DFT results

At the r2SCAN ΔSCF on r2SCAN+rVV10 geometries level, a surface Hf atom (bonded to 6 O, and to N of the adsorbate; 1.5 Å below the adsorbate-free surface's top heavy atom) beside the adsorbed product of the step O-H* + O-Hf(NMe2)3* → (O)2Hf(NMe2)2* + HNMe2 (earlier: Hf(NMe2)4 binds at O-H and loses NMe2 as HNMe2) on HfO2(-111) (monoclinic, hydroxylated, 2.3 terminal OH nm⁻² + 2.3 bridging OH nm⁻²) (coverage 0.76 × 10¹⁴ cm⁻²) (remark: its lab check passed, but had no case like this; its calibration, in a metal, may not carry over; the product may have lower forms; less sure for a transition metal in a compound) shows a Hf 4f7/2 core ionization energy (relative to the vacuum level of the surface with no adsorbate, calibrated using one experimental peak) of 21.25 eV.